DFT results

1. AuZn3 [Pm-3m]: DFT-PBEsol lowest optical phonon at the zone centre (negative if imaginary) 81.34 cm⁻¹
2. BiFePb2O6 [Fm-3m]: MACE-MPA-0 (machine-learned potential) (remark: not the ground state) lowest optical phonon at the zone centre (negative if imaginary) -189.5 cm⁻¹
3. ordered Cd0.5Zn0.5S0.5Se0.5 [P3m1], uniaxial [0001] strain of +3.6%, laterally clamped: Stillinger-Weber (force field) lowest optical phonon at the zone centre (negative if imaginary) 92.08 cm⁻¹
4. CsSr4 [R-3m]: PET-OMAD-S (machine-learned potential) lowest optical phonon at the zone centre (negative if imaginary) 17.30 cm⁻¹